First-principles data

Within r²SCAN, MgHf$_3$Mo (P3) is found to have a ΔH$_f$ of -0.03 eV atom⁻¹.
CaCrN$_2$ (Fdd2) was studied in r²SCAN, where its ΔH$_f$ equals -0.93 eV atom⁻¹.
NaSrNbVO$_6$ (P2$_1$) was studied in r²SCAN, where its ΔH$_f$ equals -2.87 eV atom⁻¹.
Cu$_5$O$_4$ (C2/m) was studied in r²SCAN+U, where its ΔH$_f$ equals -0.68 eV atom⁻¹.